Calculated properties

vdW-DF-cx predicts that Pb8SeS5Te2 (space group Fmm2, #42) (remark: doubtful: it includes the strain energy of another functional's geometry) has a ΔH_mix relative to Pb4Se3Te (Fmmm) and Pb4S3Te (Fmmm) of 14.68 meV per atom.